Gd2S3-type Sc₂O₃ (Pnma) by the study of doping limits (r²SCAN, against HSE06's band edges) → n-type doping limit below the conduction-band bottom -0.78 eV, p-type doping limit above the valence-band top 1.04 eV, lower doping limit -0.78 eV
ZnGeI₄ (Cmcm) by the study of doping limits (r²SCAN, against HSE06's band edges) → n-type doping limit below the conduction-band bottom 1.38 eV